DFT results

r2SCAN with independent particles and r2SCANh's gap, at long wavelengths run on Ga2Se5 [I4/m], gap: own, wavelength: 800, thickness: 500 finished: n(0) (IPA) = 3.04, long-wavelength birefringence in the independent-particle approximation = 0.651
r2SCAN+U with independent particles and r2SCAN+U's gap, at long wavelengths run on orthorhombic titanium(III) oxide [Immm], gap: own, wavelength: 390, thickness: 30 finished: n(0) (IPA) = 2.31, long-wavelength birefringence in the independent-particle approximation = 0.063
r2SCAN with independent particles and G0W0's gap, at long wavelengths run on Mg6NbO8 [Pmma], gap: G0W0, wavelength: 589, thickness: 500 finished: n(0) (IPA) = 1.85, long-wavelength birefringence in the independent-particle approximation = 0.226
r2SCAN with independent particles and r2SCANh's gap, at long wavelengths run on trigonal LaScNb₆O₁₂ [P3̄1m], gap: own, wavelength: 1550, thickness: 500 finished: n(0) (IPA) = 2.86, long-wavelength birefringence in the independent-particle approximation = 0.815
r2SCAN with independent particles and HSE06's gap, at long wavelengths run on orthorhombic TiSnO₄ [Pnc2], gap: HSE06, wavelength: 589, thickness: 500 finished: n(0) (IPA) = 2.14, long-wavelength birefringence in the independent-particle approximation = 0.091
r2SCAN+rVV10 with independent particles and HSE06's gap, at long wavelengths run on tetragonal Zn₂SnS₂Cl₄ [P4̄m2], gap: HSE06, wavelength: 299, thickness: 500 finished: n(0) (IPA) = 1.99, long-wavelength birefringence in the independent-particle approximation = 0.015